Relaxed structures from a DFT study of amorphous Mo48Si12N40; melt-quenched

They can include metastable forms, forms that only their symmetry keeps from distorting, and reference structures, such as a clean host or a free molecule. Many lattices were held, and may come from another functional. Learned potentials proposed many of the starting structures, and made any amorphous part.

A cell of the glass (67 Mo, 56 N and 17 Si atoms), relaxed in PBEsol with its volume free:
140
Lattice="12.0372 0 0 0 12.0372 0 0 0 12.0372" pbc="T T T"
Mo 0.462 6.114 0.327
N 6.176 6.139 0.265
N 2.326 0.946 0.45
N 1.307 4.211 0.538
Mo 9.745 5.446 0.454
N 0.885 8.178 0.543
Mo 4.215 6.425 0.722
Mo 8.755 11.754 0.691
N 0.782 10.946 0.785
Mo 9.695 2.565 0.931
Mo 5.679 11.337 0.873
Mo 2.356 9.604 0.986
N 7.703 3.272 1.108
N 11.699 2.026 1.322
Mo 5.039 8.877 1.265
Mo 5.886 4.287 1.381
N 8.776 6.943 1.371
Si 9.615 8.457 1.364
N 8.769 9.953 1.545
Mo 1.605 2.214 1.819
Mo 3.406 0.197 1.893
Mo 7.132 1.53 1.904
N 3.301 7.91 1.868
N 5.184 0.93 2
Mo 2.879 4.448 1.954
Mo 11.806 4.124 2.124
N 9.863 4.385 2.138
Mo 6.887 7.118 2.084
N 0.106 6.119 2.32
N 4.009 10.361 2.252
N 9.351 0.828 2.371
Mo 0.555 8.057 2.512
Mo 7.231 10.159 2.607
N 10.762 8.54 2.675
Mo 4.469 2.596 2.897
N 7.04 5.294 2.927
Mo 8.284 3.699 3.02
N 6.013 8.661 3.03
Mo 11.243 1.444 3.172
Si 3.082 6.775 3.2
N 1.648 9.615 3.309
Mo 5.108 5.336 3.712
Si 3.227 10.154 3.796
Si 1.812 0.864 3.881
N 3.478 4.038 3.927
Si 8.699 0.711 4
N 7.526 1.98 4.005
Mo 0.91 5.828 4.086
N 0.313 11.96 4.1
N 8.028 11.195 4.164
N 3.161 11.828 4.264
Mo 1.678 3.304 4.439
Si 0.434 10.256 4.389
Mo 7.812 5.872 4.718
N 9.199 7.147 4.664
Mo 10.651 8.434 4.693
Mo 10.729 3.17 4.893
N 9.13 4.352 4.928
Mo 5.666 8.021 4.856
N 3.866 9.026 4.931
N 4.87 2.068 4.951
N 9.995 1.16 5.095
N 6.08 4.284 5.181
Si 6.493 2.578 5.27
Mo 10.587 5.846 5.53
N 0.182 4.354 5.568
Mo 3.452 6.926 5.747
Si 8.226 10.475 5.699
N 7.02 9.231 5.777
Mo 4.066 4.023 5.928
Si 0.703 7.642 5.906
Mo 11.842 0.817 5.988
N 9.804 9.743 5.982
Mo 3.68 0.819 6.131
Mo 6.063 5.791 6.608
Si 7.573 7.788 6.618
N 7.466 2.477 6.735
Mo 11.78 9.91 6.723
Mo 1.474 5.335 6.792
Mo 3.567 9.609 6.812
N 7.862 11.644 6.947
Si 2.224 2.557 6.98
Mo 8.868 4.191 6.963
Mo 9.374 1.516 7.062
N 2.756 11.442 7.294
N 5.118 1.081 7.427
N 0.617 2.076 7.436
N 0.199 11.596 7.561
Mo 11.452 3.734 7.678
N 5.192 4.169 7.713
Mo 9.605 8.758 7.798
Si 10.234 6.292 7.883
Mo 2.178 7.923 7.987
N 5.165 9.751 7.972
Mo 7.114 10.118 8.136
Mo 6.921 0.904 8.181
Mo 5.174 7.74 8.154
Mo 3.676 5.479 8.317
Mo 4.265 2.589 8.573
Mo 6.99 3.655 8.57
Mo 4.439 11.576 8.562
N 9.809 0.469 8.684
Mo 1.622 10.717 8.808
Mo 11.769 0.989 8.876
Mo 7.763 6.755 8.857
Si 11.954 8.634 8.87
Si 1.925 3.945 9.031
Mo 0.399 6.066 9.311
N 10.874 3.034 9.467
Mo 10.032 10.66 9.489
Mo 9.701 4.728 9.737
N 7.535 2.041 9.818
N 7.619 5.061 9.938
N 2.97 11.628 10.099
Si 3.888 7.272 10.181
N 12.029 11.415 10.168
Mo 9.53 1.889 10.269
Mo 10.113 7.572 10.303
N 1.004 1.792 10.435
Mo 5.604 5.318 10.443
Mo 6.961 10.84 10.455
Mo 5.832 1.197 10.589
N 3.987 2.112 10.68
N 8.178 7.621 10.664
Mo 1.658 8.139 10.701
Si 2.579 1.128 10.794
Mo 0.203 3.768 10.803
Mo 3.723 9.908 10.898
N 8.822 10.745 10.928
N 11.077 5.839 10.968
Mo 2.554 5.271 11.093
Mo 6.35 7.793 11.105
Mo 7.747 3.556 11.209
Mo 11.955 9.828 11.42
N 5.651 9.685 11.491
Si 4.224 3.55 11.726
N 10.122 0.864 11.826
N 10.432 8.653 11.896
Mo 0.153 0.531 11.967
N 7.068 0.514 12.002

A cell of the glass (67 Mo, 56 N and 17 Si atoms), relaxed in PBEsol with its volume free:
140
Lattice="12.028 0 0 0 12.028 0 0 0 12.028" pbc="T T T"
N 7.12 0.577 0.068
N 6.13 6.164 0.174
N 2.142 0.924 0.309
Mo 0.427 6.146 0.326
Mo 9.698 5.434 0.417
N 1.322 4.247 0.495
Mo 4.178 6.474 0.634
N 0.786 8.194 0.589
N 0.69 10.951 0.817
Mo 8.766 11.731 0.834
Mo 9.724 2.606 0.987
Mo 5.814 11.314 0.982
N 7.718 3.39 1.073
Mo 2.249 9.574 1.097
N 11.725 2.06 1.256
Mo 5.847 4.394 1.323
Mo 4.953 8.871 1.268
N 8.703 6.91 1.361
Si 9.55 8.413 1.421
Mo 3.366 0.145 1.591
N 8.711 9.905 1.639
N 5.047 1.044 1.709
Mo 6.883 1.756 1.811
Mo 1.657 2.158 1.815
Mo 2.935 4.345 1.912
N 3.245 7.875 1.891
Mo 11.814 4.086 2.045
Mo 6.824 7.07 2.048
N 9.901 4.457 2.132
N 0.155 6.091 2.343
N 4.007 10.402 2.295
N 9.723 0.599 2.424
Mo 0.506 8.015 2.599
N 10.664 8.409 2.757
Mo 7.2 10.089 2.762
N 7.037 5.249 2.894
Mo 4.356 2.375 3.032
Mo 8.338 3.694 3.003
N 5.922 8.608 2.981
Mo 11.4 1.417 3.132
Si 3.087 6.672 3.156
N 1.684 9.581 3.297
Mo 5.113 5.245 3.676
Si 2.047 0.689 3.826
Si 3.272 10.094 3.84
Si 8.811 0.679 3.915
N 7.582 1.916 3.864
N 3.467 3.986 3.903
Mo 0.926 5.686 4.093
N 0.43 11.948 4.06
N 8.098 11.194 4.202
Si 0.486 10.251 4.388
Mo 1.725 3.147 4.459
Mo 7.829 5.829 4.641
Mo 10.627 8.498 4.737
N 3.126 11.575 4.702
Mo 5.708 7.933 4.809
Mo 10.813 3.182 4.86
N 9.19 4.345 4.875
N 3.884 8.896 4.932
N 4.925 1.952 5.001
N 10.021 1.184 5.115
N 6.106 4.191 5.146
N 9.075 7.253 5.08
Si 6.572 2.491 5.207
Mo 10.597 5.867 5.488
N 0.279 4.284 5.597
N 7.124 9.117 5.591
Mo 3.496 6.831 5.71
Si 8.234 10.449 5.734
Si 0.707 7.616 5.785
Mo 4.107 3.949 5.907
Mo 11.906 0.789 5.976
N 9.87 9.848 6.087
Mo 3.704 0.783 6.24
Si 7.79 7.708 6.418
Mo 6.133 5.75 6.536
N 7.536 2.412 6.688
Mo 3.441 9.663 6.74
Mo 11.904 9.902 6.726
Mo 1.498 5.39 6.796
Mo 8.887 4.226 6.909
Si 2.241 2.538 7.018
N 7.612 11.44 7.009
Mo 9.531 1.662 7.052
N 0.612 2.083 7.443
N 5.163 1.082 7.508
N 2.754 11.443 7.469
N 0.111 11.586 7.613
Mo 11.472 3.776 7.665
N 5.22 4.167 7.69
Si 10.258 6.378 7.835
N 5.117 9.75 7.803
Mo 2.112 7.947 7.949
Mo 9.566 8.873 7.875
Mo 5.124 7.724 7.98
Mo 6.984 0.856 8.207
Mo 7.05 9.942 8.224
Mo 3.693 5.468 8.267
Mo 7.026 3.629 8.523
Mo 4.294 2.609 8.609
Mo 4.488 11.545 8.625
N 9.663 0.538 8.684
Mo 7.741 6.817 8.737
Mo 11.713 1.014 8.872
Si 11.91 8.608 8.907
Mo 1.558 10.68 8.919
Si 1.904 3.994 9.014
Mo 0.365 6.129 9.306
N 10.825 3.099 9.456
Mo 9.948 10.72 9.512
Mo 9.666 4.793 9.65
N 7.591 5.117 9.846
N 7.519 2.082 9.858
Si 3.865 7.36 10.064
N 2.941 11.723 10.055
N 11.942 11.406 10.166
Mo 9.516 1.939 10.284
Mo 5.578 5.341 10.326
Mo 10.034 7.607 10.324
N 0.925 1.845 10.38
Mo 6.973 10.862 10.511
Mo 5.859 1.203 10.64
N 8.097 7.677 10.589
Si 2.531 1.234 10.697
N 3.999 2.137 10.704
Mo 0.151 3.839 10.789
Mo 1.696 8.25 10.753
N 11.033 5.887 10.954
Mo 6.273 7.854 11.04
Mo 3.695 10.077 10.998
N 8.824 10.774 11.037
Mo 2.508 5.337 11.06
Mo 7.77 3.653 11.185
N 5.624 9.741 11.538
Mo 11.878 9.824 11.462
Si 4.207 3.624 11.662
N 10.017 0.911 11.842
Mo 0.089 0.537 11.912
N 10.367 8.631 11.95

A cell of the glass (67 Mo, 56 N and 17 Si atoms), relaxed in PBEsol with its volume free:
140
Lattice="11.9693 0 0 0 11.9693 0 0 0 11.9693" pbc="T T T"
Mo 0.418 11.536 0.154
N 6.598 11.925 0.152
Mo 4.33 3.905 0.328
Mo 11.243 4.098 0.326
N 2.468 11.852 0.289
Si 8.772 3.912 0.381
Mo 9.571 11.383 0.554
N 4.176 1.89 0.67
Mo 2.108 5.169 0.753
N 2.088 7.149 0.997
Mo 7.876 1.388 1.081
Si 0.275 2.029 1.05
Mo 6.242 5.554 1.059
Mo 11.012 6.808 1.052
N 4.511 10.345 1.125
Si 2.714 10.323 1.212
Mo 4.081 7.225 1.293
N 9.354 7.389 1.482
N 8.183 10.075 1.537
N 11.231 10.842 1.617
Mo 7.558 8.106 1.892
Mo 6.426 10.924 1.903
N 8.292 3.487 2.036
N 9.472 0.943 2.148
N 5.507 3.607 2.11
N 10.796 4.911 2.135
Si 4.859 1.98 2.266
N 6.27 1.021 2.412
Mo 10.297 2.86 2.561
N 7.494 6.09 2.571
N 0.036 7.462 2.633
Mo 1.876 8.227 2.699
Mo 11.48 0.465 2.824
N 2.211 4.299 2.752
Mo 4.194 4.935 2.938
N 2.606 10.116 2.937
Mo 0.52 5.435 2.995
Mo 4.675 9.409 3.016
Mo 9.294 5.599 3.243
Mo 1.641 2.385 3.319
Mo 9.09 11.089 3.272
N 1.324 0.331 3.525
N 3.707 1.658 3.522
Mo 6.897 4.297 3.492
N 6.73 8.915 3.604
N 10.066 9.413 3.805
Mo 6.086 6.965 3.88
Si 7.141 0.865 3.957
Si 3.619 7.18 3.955
Mo 3.151 11.733 4.072
N 9.864 3.832 4.321
Mo 11.029 7.724 4.4
N 7.075 2.528 4.486
Mo 6.391 10.703 4.709
N 4.267 3.891 4.816
N 9.26 6.896 4.833
Mo 2.33 4.673 4.857
N 4.369 10.187 4.863
Si 10.163 0.849 4.964
Mo 11.71 3.233 5.011
Mo 8.445 8.804 4.99
N 6.543 5.389 5.282
Mo 10.998 10.322 5.415
Mo 0.703 0.65 5.459
N 0.703 8.903 5.453
Mo 3.294 2.09 5.56
Si 0.264 5.77 5.594
Mo 8.759 2.774 5.703
Mo 4.539 5.704 5.802
Mo 9.802 5.27 5.878
Si 8.608 11.119 5.877
Mo 4.767 8.549 5.956
N 2.505 11.89 6.023
Mo 5.972 3.34 6.078
Mo 2.272 7.612 6.085
N 5.155 1.458 6.364
Mo 6.971 6.975 6.474
Mo 4.462 11.486 6.474
N 0.416 2.253 6.752
Mo 6.937 0.611 6.947
N 2.83 5.511 6.923
N 8.423 8.304 7
Mo 11.824 7.921 7.064
Mo 1.392 10.372 7.106
Mo 1.503 3.937 7.241
N 9.062 4.05 7.273
Mo 6.993 9.712 7.258
Mo 9.828 0.623 7.559
N 3.078 2.63 7.648
N 10.343 6.44 7.576
N 4.957 9.852 7.56
Mo 10.823 3.111 7.821
N 1.622 8.348 7.923
Si 10.76 10.21 7.859
Si 4.98 6.804 8.086
N 6.03 3.677 8.173
Mo 7.882 2.803 8.306
Mo 4.098 4.465 8.298
Si 11.672 5.475 8.278
Si 9.308 7.603 8.279
Mo 4.919 1.933 8.357
Mo 3.512 8.777 8.49
N 8.063 0.799 8.591
Mo 1.422 1.647 8.608
N 1.907 11.643 8.552
Mo 1.975 6.369 8.674
N 10.588 8.666 8.824
N 11.263 1.551 9.022
Mo 5.443 10.886 9.236
N 7.325 10.008 9.338
N 8.172 7.119 9.427
Mo 11.931 11.671 9.37
Mo 6.35 8.197 9.538
Mo 9.07 11.299 9.833
N 5.102 0.763 9.917
Si 10.348 4.423 10.028
Si 8.27 5.529 10
N 1.853 2.72 10.109
Mo 6.425 3.933 10.334
N 4.413 4.117 10.325
Mo 1.013 4.433 10.328
N 2.762 8.848 10.341
Mo 2.417 10.895 10.349
Mo 7.15 1.004 10.465
Mo 9.746 1.934 10.482
Mo 4.332 6.169 10.515
N 2.269 5.937 10.611
Si 10.858 8.98 10.551
N 0.281 10.052 10.659
N 10.65 0.155 10.973
N 9.454 9.737 11.159
Mo 4.432 9.185 11.345
N 7.846 2.647 11.403
N 11.588 7.723 11.466
Mo 7.389 10.019 11.46
N 7.753 5.168 11.632
Mo 4.493 0.021 11.687
Mo 2.307 1.862 11.767
Si 6.265 7.631 11.827
Mo 1.485 8.736 11.814

A cell of the glass (67 Mo, 56 N and 17 Si atoms), relaxed in PBEsol with its volume free:
140
Lattice="11.9464 0 0 0 11.9464 0 0 0 11.9464" pbc="T T T"
N 4.004 1.887 0.146
Mo 9.048 2.995 0.125
Mo 0.02 6.679 0.22
N 7.759 10.899 0.427
N 0.062 11.709 0.355
N 4.629 6.665 0.519
Mo 9.186 5.64 0.616
N 9.631 1.019 0.804
N 1.862 7.394 0.845
Mo 10.096 8.659 0.943
Mo 6.713 4.255 1.002
N 8.124 8.295 1.161
N 5.653 8.929 1.307
N 2.585 11.301 1.256
Si 1.213 0.484 1.448
Mo 3.802 3.622 1.388
Mo 5.531 1.76 1.455
N 7.474 2.5 1.532
Mo 6.515 7 1.467
Si 3.277 6.784 1.614
Si 7.192 9.729 1.649
N 5.969 11.703 1.747
Mo 7.919 0.545 1.825
Si 1.445 2.777 1.828
Mo 2.24 9.294 1.792
Si 10.917 2.377 1.857
Si 11.763 4.762 1.851
N 11.257 7.579 2.023
N 9.717 10.061 2.261
Mo 10.726 11.852 2.341
N 3.281 5.321 2.458
Mo 4.187 11.413 2.496
N 3.315 7.929 2.909
Si 7.745 5.441 3.057
N 5.002 2.896 3.152
Mo 9.758 4.129 3.198
Mo 4.867 9.166 3.196
Mo 11.464 9.317 3.294
N 6.98 9.567 3.444
Mo 5.223 5.018 3.45
N 1.464 10.007 3.491
Mo 7.209 2.833 3.595
Si 2.205 5.039 3.821
Mo 11.795 6.464 3.75
N 7.942 0.826 3.889
Mo 3.033 2.379 3.862
Mo 8.731 10.775 3.864
Mo 1.047 0.253 3.974
N 3.246 0.357 4.051
Mo 9.843 1.485 4.14
Mo 6.918 7.535 4.122
Mo 0.308 3.44 4.169
N 10.388 7.896 4.312
Mo 1.799 8.039 4.282
N 3.546 4.273 4.772
Si 10.962 11.295 4.82
N 10.783 4.77 4.884
Mo 9.271 6.335 4.939
N 5.395 6.479 4.985
Mo 3.112 10.505 4.996
N 1.339 1.92 5.072
Mo 6.011 10.357 5.155
N 4.481 9.024 5.328
Mo 5.182 3.195 5.475
N 7.379 3.214 5.698
Mo 6.94 5.273 5.706
Mo 7.18 1.077 5.783
N 7.768 10.98 5.828
N 2.745 6.947 5.945
N 1.771 9.301 5.873
Mo 4.091 0.76 6.027
Mo 9.404 3.484 5.971
Si 4.402 7.454 6.046
Mo 10.941 8.17 6.191
Mo 2.437 3.175 6.305
Mo 11.847 1.343 6.409
Si 7.732 8.081 6.392
Si 1.879 5.62 6.68
Mo 0.437 10.554 6.687
Mo 9.51 11.129 6.693
N 5.75 0.106 6.844
Mo 11.37 5.564 6.767
N 5.478 4.464 7.008
Mo 1.386 8.014 7.283
N 10.344 2.357 7.354
N 10.687 9.678 7.479
Si 3.56 10.787 7.544
Mo 8.769 5.885 7.632
N 1.119 2.553 7.686
N 4.847 7.443 7.734
Mo 7.096 3.315 7.784
Mo 6.906 10.731 7.815
N 2.751 4.694 7.863
N 10.537 7.046 7.978
N 0.484 0.085 8.178
Mo 2.418 1.077 8.256
Mo 6.096 5.932 8.291
Mo 9.182 8.561 8.307
Mo 4.296 3.481 8.357
N 5.024 10.107 8.429
Mo 9.175 1.121 8.467
Mo 5.725 1.298 8.54
Mo 9.937 3.901 8.731
N 8.75 10.999 8.677
Mo 6.386 8.465 8.872
Mo 11.626 2.045 9.031
Mo 1.021 4.413 9.03
Mo 3.684 8.67 8.965
N 1.557 8.47 9.135
Mo 10.886 10.924 9.109
N 7.73 6.762 9.199
Mo 1.61 10.535 9.174
Mo 10.753 6.158 9.761
N 5.31 4.954 9.904
N 2.563 0.175 10.141
N 10.446 0.775 10.073
Si 7.631 2.196 10.116
Mo 7.553 4.735 10.254
N 3.498 7.187 10.338
N 0.895 2.889 10.482
N 0.69 5.706 10.488
Mo 8.221 10.29 10.466
N 6.13 1.288 10.585
Mo 2.735 2.237 10.573
N 9.635 4.571 10.751
N 6.586 9.217 10.75
Mo 5.223 3.177 11.002
Si 4.139 5.736 10.999
Mo 8.043 7.724 11.011
Mo 2.059 8.46 11.069
N 10.266 10.314 11.157
Mo 11.482 4.04 11.45
N 3.374 4.241 11.425
N 10.066 7.149 11.421
Mo 4.861 8.476 11.387
Si 0.216 10.133 11.403
Mo 3.396 10.873 11.428
Si 10.471 0.094 11.597
Mo 5.91 11.521 11.632
N 7.246 5.911 11.877
